PBEsol (partly with r2SCAN force constants) + T-matrix and Boltzmann transport run on 4H-SiC (space group P63mc), Ca on C's site, 4H polytype, hexagonal (h) C site, charge +2, Ca relaxed off the site, no free-carrier scattering, 1e20 defects/cm³, averaged over directions (remark: the same calculation in r2SCAN missed its lab check on dopants that give free carriers; the defect's scattering is probably a little low; may not be converged in the phonon mesh; rough, as its electronic state depends on the k-points) finished: κ_lat at room temperature with the defect modeled as a pure force-constant perturbation = 146 W m⁻¹ K⁻¹
r2SCAN + T-matrix and Boltzmann transport run on corundum (aluminium oxide), carbon at the oxygen position, neutral defect with 2 unpaired electrons, concentration 1 × 10²⁰ cm⁻³, directionally averaged (remark: this method missed its lab check; leaves out scattering by the defect's spin or reorientation) finished: k_L (T = 300 K, boundary scattering length 20 nm) = 12.5 W m⁻¹ K⁻¹, k_L (T = 300 K, boundary scattering length 100 nm) = 21.0 W m⁻¹ K⁻¹, k_L (T = 300 K, boundary scattering length 1000 nm) = 31.2 W m⁻¹ K⁻¹
r2SCAN + T-matrix and Boltzmann transport run on beta-gallia (space group C2/m, no. 12), bromine at the oxygen position, O site (CN = 3, two octahedral Ga neighbors), defect charge +1, defect density 1e20 cm^-3, carrier scattering of phonons excluded, mean over crystal directions (remark: this method missed its lab check on dopants that give free carriers; the defect's scattering is probably a little low) finished: κ_lat at room temperature with the defect modeled as a pure force-constant perturbation = 15.8 W m⁻¹ K⁻¹
r2SCAN + T-matrix and Boltzmann transport run on wurtzite ZnO (space group P63mc), interstitial Fe, charge +2, 4 unpaired electrons, no free-carrier scattering, 1e20 defects/cm³, averaged over directions (remark: this method missed its lab check on dopants that give free carriers; the defect's scattering is probably a little low; leaves out scattering by the defect's spin or reorientation) finished: k_L (T = 300 K, boundary scattering length 20 nm) = 8.08 W m⁻¹ K⁻¹, k_L (T = 300 K, boundary scattering length 100 nm) = 13.3 W m⁻¹ K⁻¹, k_L (T = 300 K, boundary scattering length 1000 nm) = 19.3 W m⁻¹ K⁻¹